Computed values

β-Si<sub>3</sub>N<sub>4</sub>(0001) surface with OH and NH densities of 6.0 and 6.0 nm⁻², respectively, reaction O-H* + HfCp2Cl2 → O-Hf(C5H5)Cl2* + CpH (HfCp2Cl2 = dichlorobis(cyclopentadienyl)hafnium), 1.50 nm² cell / ωB97M-V//r2SCAN+rVV10 (remark: not checked against measurements; the slab has a lower form) / ΔE<sub>r</sub> for forming the adsorbed products from the non-interacting reactants -0.72 eV / ΔE<sub>r</sub> for non-interacting reactants going to non-interacting products -0.53 eV / product desorption energy 0.19 eV
gas-phase reaction Fe(iPr-amd)2 → Fe(iPr-amd) + iPr-amd, iPr-amd: N,N'-diisopropylacetamidinato / a collision-limit estimate on PBE0-D3(BJ) (remark: not checked against measurements; a ground state's spin is unsure) / log10 k<sub>∞</sub> (s⁻¹), upper bound, 200 °C -23.6 / log10 k<sub>∞</sub> (s⁻¹), upper bound, 300 °C -15.7 / log10 k<sub>∞</sub> (s⁻¹), upper bound, 400 °C -10.2